[r2SCAN+rVV10] CoCp(CO)2 adsorbed on Mo(110), with half a layer of O in threefold hollows (2×1), molecular adsorption, coverage 0.89 nm⁻²: net Bader charge of the adsorbate = -1.32 e, ΔWF on adsorption = -0.84 eV
[rev-vdW-DF2] Ru(tmm)(CO) adsorbed on Ru(10-11), tmm: trimethylenemethane: net Bader charge of the adsorbate = -0.76 e, work-function difference between the surface with and without the adsorbate, one adsorbate per 0.93 nm² = -0.43 eV, top harmonic vibrational frequency of the adsorbed species = 3024 cm^-1